DFT results

[DFT-r2SCAN] Hf₃GeO₈ (I4̄2m): highest polar longitudinal frequency = 795 cm-1